Calculated properties

Task: estimate the r2SCAN result for Ag3BiF6 in P21/c.
Answer: hole effective mass along the a axis 1.2 mₑ, hole effective mass along b 1.4 mₑ and m_h* (⊥ ab plane) 26 mₑ

Q: What does r2SCAN give for weberite Cd2Sb2O7?
A: The hole effective mass along b is 1.9 mₑ, the hole effective mass along the a axis is 2.0 mₑ and the c-axis hole mass m_h,c is 3.0 mₑ.

Q: What does r2SCAN give for LaAsO3 in R3m?
A: The effective hole mass parallel to the ab plane is 9.4 mₑ and the c-axis hole mass m_h,c is 9.1 mₑ.

Q: What does r2SCAN give for KYbMo2O8 in Pbcn?
A: The c-axis hole mass m_h,c is 2.1 mₑ and the hole effective mass along the a axis is 2.5 mₑ.